InGaZnO4 with an amorphous structure, In atom (bonded to 5 O; 3.26 Å from the defect) at an O vacancy holding two H (charge 0; as two H on metals; the missing O was bonded to 1 In, 1 Ga and 1 Zn; nearest metals Ga at 1.8 Å, Zn at 2.2 Å, In at 2.3 Å, Zn at 2.8 Å and Ga at 3.6 Å) / r2SCAN (remark: not checked against measurements; a learned potential made the glass; includes a lasting rearrangement of the glass; with the core hole its sign may differ) / initial-state In 1s core-level shift (CLS) from the mean In binding energy in the defect-free film: -0.18 eV / initial-state In 1s core-level shift (CLS) from the same atom's binding energy in the pristine structure: -0.58 eV